Simulation summary

DFT-HSE06 predicts that orthorhombic NiC6N2H4Br2 in Pmc21 has a calculated band gap of the monolayer of 2.14 eV.